We ran LAK on r2SCAN geometries on an O atom (bonded to 2 In, 1 Ga and 1 Zn; 2.89 Å from the defect) at interstitial H (charge -1; as H on metal; nearest metals Zn at 1.7 Å, In at 1.9 Å, Zn at 2.6 Å, Ga at 2.8 Å and Ga at 3.0 Å) in InGaZnO$_{4}$ (amorphous, quench rate = 270 K/ps) (remark: such values missed their lab check; a learned potential made the glass; usually not the lowest form at this charge; the sign means little, as η is near 1) and found that its quadrupole coupling C_Q of ¹⁷O is -2.70 MHz.